Simulation summary

[r²SCAN+rVV10] Na3PoS2 [Ibam, No. 72]: 450 nm reflectance = 24 %, 550 nm reflectance = 29 %, 633 nm reflectance = 23 %, 650 nm reflectance = 22 %
[r²SCAN+rVV10] Ti8MgS16 [P-3m1, No. 164]: 450 nm reflectance = 26 %, 550 nm reflectance = 41 %, 633 nm reflectance = 38 %, 650 nm reflectance = 39 %
[r²SCAN] ZnPt2RhSc4 [R-3m, No. 166]: 450 nm reflectance = 27 %, 550 nm reflectance = 39 %, 633 nm reflectance = 53 %, 650 nm reflectance = 56 %
[r²SCAN] InCu2Rh5La2 [P4/mbm, No. 127]: 450 nm reflectance = 48 %, 550 nm reflectance = 51 %, 633 nm reflectance = 56 %, 650 nm reflectance = 57 %
[r²SCAN+rVV10] Cu2Se [C2/m]: 450 nm reflectance = 35 %, 550 nm reflectance = 39 %, 633 nm reflectance = 44 %, 650 nm reflectance = 44 %
[r²SCAN] AgZnIn4 [P4/mmm]: 450 nm reflectance = 82 %, 550 nm reflectance = 85 %, 633 nm reflectance = 86 %, 650 nm reflectance = 86 %
[r²SCAN] PtCo2Si4 [R-3m, No. 166]: 450 nm reflectance = 39 %, 550 nm reflectance = 49 %, 633 nm reflectance = 55 %, 650 nm reflectance = 56 %
[r²SCAN] VRuRh [P63/mmc]: 450 nm reflectance = 70 %, 550 nm reflectance = 69 %, 633 nm reflectance = 71 %, 650 nm reflectance = 70 %
[r²SCAN] GaZn3Pd4Sr2 [P-4m2, No. 115]: 450 nm reflectance = 54 %, 550 nm reflectance = 66 %, 633 nm reflectance = 69 %, 650 nm reflectance = 69 %
[r²SCAN] Ni2Zr [Fd-3m, No. 227]: 450 nm reflectance = 52 %, 550 nm reflectance = 63 %, 633 nm reflectance = 68 %, 650 nm reflectance = 69 %
[r²SCAN] Zn6RhMg2 [P4_2/mnm, No. 136]: 450 nm reflectance = 62 %, 550 nm reflectance = 66 %, 633 nm reflectance = 71 %, 650 nm reflectance = 71 %
[r²SCAN] AlCu2Y2 [P4/mbm, No. 127]: 450 nm reflectance = 50 %, 550 nm reflectance = 49 %, 633 nm reflectance = 56 %, 650 nm reflectance = 57 %
[r²SCAN] NiHf4Ge4 [C2/m, No. 12]: 450 nm reflectance = 45 %, 550 nm reflectance = 48 %, 633 nm reflectance = 50 %, 650 nm reflectance = 50 %
[r²SCAN] Zn4AgPd3La2 [P-4m2, No. 115]: 450 nm reflectance = 51 %, 550 nm reflectance = 57 %, 633 nm reflectance = 59 %, 650 nm reflectance = 62 %
[r²SCAN+rVV10] Zn2CaSr2Ge2 [R-3m, No. 166]: 450 nm reflectance = 46 %, 550 nm reflectance = 53 %, 633 nm reflectance = 48 %, 650 nm reflectance = 47 %
[r²SCAN] Al2FeMn [Cmmm, No. 65]: 450 nm reflectance = 51 %, 550 nm reflectance = 53 %, 633 nm reflectance = 52 %, 650 nm reflectance = 52 %